Calculations on Ge on Zr's site next to Nb on Zr's site in monoclinic ZrO2 [P21/c] (charge +1, atom: Nb with 7 O at 1.92 to 2.32 Å, part of the defect) with PBEsol ΔSCF on r²SCAN geometries (remark: such values missed their lab check, which had only other elements) yield a ΔEB(Nb 3d) relative to Nb_Zr (q = +1) of -0.22 eV.
Calculations on a nearest-neighbor N_Se–Nb_W pair in 2H-tungsten(IV) selenide (2H polytype, at the measured lattice, charge 0, atom: Nb with 1 N at 2.02 Å and 5 Se at 2.58 to 2.62 Å, part of the defect) with HSE06 ΔSCF on r²SCAN geometries (remark: such values missed their lab check, which had only other elements) yield a ΔEB(Nb 3d) relative to Nb_W (q = -1) of 0.60 eV.